Computed values

HISS predicts that a carbon-on-oxygen substitution neighboring a copper interstitial defect in low quartz (SiO2) (overall spin moment 0 μB when the defect charge is +3, 1 μB when it is +2, metastable arrangement when it is +2) (remark: the same atoms are lower as another defect; the pair isn't bound at some charges; an unsure charge correction) has a ΔQ in the one-dimensional configuration coordinate diagram (+3/+2) of 7.21 amu^½ Å and a max. atomic displacement, +3/+2 of 0.83 angstrom.

DFT (r2SCAN) gives a titanium-on-hafnium substitution in HfZrO4 (#7) (total spin moment of 1 μB in the +1 charge state and 0 μB in the 0 charge state) (remark: the same atoms are lower as another defect; one charge would lose its carrier to a band) a ΔQ in the one-dimensional configuration coordinate diagram (+1/0) of 2.43 amu^½ Å and a max. atomic displacement, +1/0 of 0.19 angstrom.

DFT (r2SCAN) gives a mercury-on-titanium substitution in tetragonal SrTiO3 (#140) (overall spin moment 1 μB when the defect charge is +1, 0 μB when it is 0, metastable arrangement when it is +1) (remark: one charge is never the lowest (negative U); depends on the cell's size; may include a distortion of the host itself) a ΔQ in the one-dimensional configuration coordinate diagram (+1/0) of 6.66 amu^½ Å and a max. atomic displacement, +1/0 of 0.44 angstrom.

DFT (r2SCAN) predicts that substitutional gold neighboring substitutional tin in c-Si (total spin moment of 2 μB in the +1 charge state and 1 μB in the 0 charge state) (remark: the spin is unsure) has a ΔQ in the one-dimensional configuration coordinate diagram (+1/0) of 2.13 amu^½ Å and a max. atomic displacement, +1/0 of 0.11 angstrom.

hybrid DFT (HSE06) gives In on Hf's site near the interface of amorphous HfO2 on amorphous InGaZn4O7 (0.6 Å into the amorphous HfO2 from interface 2, at a site bonded to 7 O) (remark: one site in one model; a metastable level; involves a charge at which the stack's own anions bond to each other; not converged with the cell's size; this method missed its lab check; includes rebonding) a ΔQ = (Σ mi ΔR_i²)^½ between charge states +1 and 0 of 8.7 amu^½ Å.

HISS gives Fe on Zr's site in monoclinic ZrO2 (P21/c) (net spin 5 μB at charge +1 and 4 μB at charge 0) (remark: the spin is unsure) a ΔQ in the one-dimensional configuration coordinate diagram (+1/0) of 3.04 amu^½ Å and a max. atomic displacement, +1/0 of 0.25 angstrom.

HISS gives a potassium-on-gallium substitution in β-Ga2O3 (#12) (Ga site surrounded by 6 O atoms averaging 2.00 Å away, m_tot(q = -1) = 1 μB, m_tot(q = -2) = 0 μB) (remark: one charge is never the lowest (negative U)) a ΔQ in the one-dimensional configuration coordinate diagram (-1/-2) of 2.62 amu^½ Å and a max. atomic displacement, -1/-2 of 0.19 angstrom.

hybrid DFT (HSE06) predicts that Cr on Si's site in Si2N2O (Cmc21) (net spin 1 μB at charge +1 and 2 μB at charge 0) has a ΔQ in the one-dimensional configuration coordinate diagram (+1/0) of 1.20 amu^½ Å and a max. atomic displacement, +1/0 of 0.12 angstrom.

hybrid DFT (HSE06) predicts that an iron-on-gallium substitution neighboring a hydrogen interstitial defect in wurtzite GaN (overall spin moment 5 μB when the defect charge is +1, 4 μB when it is 0, metastable arrangement when it is 0) has a ΔQ in the one-dimensional configuration coordinate diagram (+1/0) of 2.89 amu^½ Å and a max. atomic displacement, +1/0 of 0.30 angstrom.

DD-r2SCAN gives a vacancy of O in rutile TiO2 (P42/mnm) (net spin 0 μB at charge +2 and 1 μB at charge +1) (remark: depends on the cell's size) a ΔQ in the one-dimensional configuration coordinate diagram (+2/+1) of 1.64 amu^½ Å and a max. atomic displacement, +2/+1 of 0.12 angstrom.

hybrid DFT (HSE06) gives the boron self-interstitial in c-BN (total spin moment of 1 μB in the +2 charge state and 0 μB in the +1 charge state) (remark: one charge is never the lowest (negative U)) a ΔQ in the one-dimensional configuration coordinate diagram (+2/+1) of 3.97 amu^½ Å and a max. atomic displacement, +2/+1 of 0.88 angstrom.

DFT (r2SCAN) gives Mg on Si's site next to interstitial F in 4H-SiC (P63mc) (on the quasi-cubic site of Si, net spin 2 μB at charge +1 and 1 μB at charge 0) (remark: the spin is unsure) a ΔQ in the one-dimensional configuration coordinate diagram (+1/0) of 1.85 amu^½ Å and a max. atomic displacement, +1/0 of 0.37 angstrom.

HSE06+D3(BJ) predicts that interstitial H near the interface of amorphous Al2O3 on monolayer MoS2 (2.4 Å into the amorphous Al2O3 from interface 1, bonded to 1 O at charge +1, bonded to 1 H at charge -1) (remark: one site in one model; a metastable level; the defect moves or rebonds away from this site; this method missed its lab check; includes rebonding) has a ΔQ = (Σ mi ΔR_i²)^½ between charge states 0 and -1 of 4.1 amu^½ Å.

hybrid DFT (HSE06) gives As on Ga's site near the interface of Al2O3 on In0.5Ga0.5As(110) (0.9 Å into the In0.5Ga0.5As from interface 2, the lower (110) face of In0.5Ga0.5As against Al2O3, at a site bonded to 3 As + 1 O) (remark: one site in one model; one charge is only metastable; includes a wider rearrangement of the stack; not converged with the cell's size; this method missed its lab check; includes rebonding) a ΔQ = (Σ mi ΔR_i²)^½ between charge states 0 and -1 of 13.8 amu^½ Å.

HISS gives a technetium-on-magnesium substitution in B1 MgO (total spin moment of 1 μB in the 0 charge state and 0 μB in the -1 charge state) a ΔQ in the one-dimensional configuration coordinate diagram (0/-1) of 1.14 amu^½ Å and a max. atomic displacement, 0/-1 of 0.09 angstrom.

HSE06+D3(BJ) gives a vacant S site near the amorphous HfO2/monolayer MoS2 interface (z = 1.5 Å into the ML MoS2 from interface 2, site with 3 Mo nearest neighbours) (remark: one site in one model; a broken-symmetry spin state; this method missed its lab check) a ΔQ = (Σ mi ΔR_i²)^½ between charge states -1 and -2 of 1.6 amu^½ Å.